Computed values

H_i near the Si₃N₄/Al₀.₂₅Ga₀.₇₅N interface, both polar faces of Al₀.₂₅Ga₀.₇₅N, 1.4 Å into the amorphous Si3N4 from interface 1, the metal face, (0001), of Al0.25Ga0.75N against Si3N4, bonded to 1 N at charge +1, bonded to 1 Si at charge -1 by HISS (remark: one site in one model; the defect moves or rebonds away from this site; the same calculation in HSE06 missed its lab check) -> defect transition level (+1/-1) above EV of Al₀.₂₅Ga₀.₇₅N 3.57 eV
V_N near the Al₂O₃/Al₀.₂₅Ga₀.₇₅N(0001) interface, 6.1 Å deep in Al₀.₂₅Ga₀.₇₅N from interface 2, the N-polar (0001̄) face of Al₀.₂₅Ga₀.₇₅N in contact with Al₂O₃, coordinated by 1 Al and 3 Ga by TASK (remark: one site in one model; a metastable level in HSE06; the same calculation in HSE06 missed its lab check) -> defect transition level (+3/+2) above EV of Al₀.₂₅Ga₀.₇₅N 0.09 eV